DFT results

r²SCAN run on Sr₃Ir₂O₇ (P2/c) finished: G = 53 GPa, elastic modulus (E) = 143 GPa
r²SCAN run on HfFeCo₄ (F-43m) finished: atomic volume = 12.6 Å^3/atom
Boltzmann transport at a constant relaxation time (r2SCAN's bands fitted to HSE06's, with spin-orbit coupling) run on InSbSe (Pnma), temperature: 600, bands: hse06, doping: 19 finished: CRTA Seebeck coefficient α at 600 K for 10¹⁹ cm⁻³ electron doping = -378 uV/K, electron inertial (conductivity) effective mass at 600 K for n = 10¹⁹ cm⁻³ = 0.40 mₑ, Fermi surface complexity factor at an electron concentration of 10¹⁹ cm⁻³ and 600 K = 3.6, peak thermoelectric power factor (PF) for electrons at 600 K with a constant relaxation time of 10 fs = 30.1 μW/(cm K²), best-axis power factor S²σ at optimal electron doping at 600 K for a relaxation time of 10 fs = 42.2 μW/(cm K²), ratio of the maximum n-type power factor along the best axis to the worst-axis power factor at the same carrier concentration and 600 K = 2.1
r2SCAN+rVV10 run on Cs₃Tl₇Bi₄ (C2/m) finished: formation enthalpy = -0.26 eV per atom
r²SCAN run on Hf₂MoAl₃ (01-12) (R-3m) finished: surface formation energy = 2.17 J m⁻²
GGA-PBEsol run on Ti3GeO (Cmcm) finished: electrical resistivity of a square nanowire 8 nm wide at room temperature = 55.3 micro-ohm cm
r²SCAN run on Au₂Cd₃ (11-20) (P-3m1) finished: surface formation energy = 0.75 J m⁻²
isotropic Eliashberg theory in PBEsol run on niobium monoxide (Pm-3m) finished: superconducting critical temperature Tc from the isotropic Eliashberg equations = 1.4 K; vs experiment: superconducting temperature 1.25 K (NaCl structure)
r²SCAN run on Pt₅InP (001) (P4/mmm) finished: workfunction = 5.55 eV
GGA-PBEsol run on Ti₃Si (111) (P4₂/n) finished: surface formation energy = 2.26 J m⁻²
r²SCAN run on Er₃Fe₅O₁₂ garnet finished: formation enthalpy = -2.57 eV per atom
r2SCAN+rVV10 run on Na₂MgTe₂ (Ibam) finished: atomic volume = 30.6 Å^3/atom
r2SCAN+U run on ZnFeGe₂O₆ (C2/c) finished: formation enthalpy = -1.79 eV per atom
r2SCAN+rVV10 run on MnFe₂B₄ (Immm) finished: formation enthalpy = -0.29 eV per atom
HSE06, of the electrons alone, at long wavelengths run on Sr2GeO4 (Pna21) finished: optical birefringence = 0.015, n = 1.760
GGA-PBEsol run on Ac₃Bi₂Te (Immm) finished: G = 27 GPa, elastic modulus (E) = 68 GPa
r²SCAN run on PbTbCuSe₃ (Pnma) finished: atomic volume = 24.4 Å^3/atom
HSE run on Sr2W2N5 (Ima2) finished: ρ = 7.80 g/cc, energy relative to competing phases = 63 meV per atom
r²SCAN run on Fe3Ni (Cmmm), (112) surface finished: workfunction = 4.85 eV
a photodiode's simulation (drift-diffusion, with HSE06's gap and AMSET on r2SCAN's bands) run on BaCa₂MgSi₂O₈ (P-3) finished: bandwidth-efficiency product = 0.00 GHz, quantum efficiency at a wavelength of 193 nm = 0.00 %
r²SCAN run on Fe2CuGe2 (Pmma) finished: G = 72 GPa, elastic modulus (E) = 179 GPa
r2SCAN+rVV10 run on ZnAl₂GeN₄ (I-42m) finished: atomic volume = 10.8 Å^3/atom
r2SCAN+rVV10 run on Sr4GaSn3 (Pmm2) finished: plasma frequency along the a axis = 1.86 eV, ωp (E ∥ b) = 3.07 eV, c-axis plasma energy ħω_p = 0.59 eV, maximum plasma frequency over all directions = 3.07 eV
r2SCAN+rVV10, for the best-conducting or the mean polarisation run on Zr₂CuSb₃ (P2₁/m) (remark: above a zero of ε1 at 0.33 eV that is too damped to count) finished: lowest plasmon excitation energy (polarization-averaged or polarized along the best-conducting direction) = 16.81 eV
HSE run on Cs₂TaCl₄F₂ (C2/m) finished: theoretical energy gap = 2.49 eV
r²SCAN run on Y₂MnO₄(AsO₄) (I-4m2) finished: formation enthalpy = -2.63 eV per atom
DD-RSH-CAM with spin-orbit coupling run on MgHgCd2Se4 (I-42m) finished: theoretical energy gap = 1.93 eV
r²SCAN run on CsZnPO4 (Pna21) finished: formation enthalpy = -2.31 eV per atom
HSE run on potassium metaarsenate (P2₁2₁2₁) finished: theoretical direct band gap = 5.46 eV
r²SCAN run on Nb6AlSn (Pm-3), (201) surface finished: surface formation energy = 2.06 J m⁻²
r2SCAN+rVV10 run on Be₄Te₃Se (P-43m) finished: formation enthalpy = -0.55 eV per atom
r2SCAN+rVV10 run on LiSn₄Se₅ (100) (I4/m) finished: surface formation energy = 0.38 J m⁻²